We ran DD-r²SCANH with spin-orbit coupling on Mo2WTa2O14 in C2/m, #12 and found that its excess of the least direct gap over the band gap by DD-r2SCANH is 0.06 eV.

When AuTa2B in Cmcm, #63 is calculated with DFT (r2SCAN), the volume is 14.3 Å³/atom.